Computed values

Formula, System, Method, Remark, "Energy relative to the bulk cubic (fluorite, Fm-3m) phase and free H2O at 0 K [meV per cation]"
free-standing (110)-cut slab of CaF₂-type CeO2 (Fm-3m) containing 8 cation planes, "double-sided H2O adsorption, 4 per side per 42 Å² cell", r2SCAN on r2SCAN+rVV10 geometries, not checked against measurements, -82.4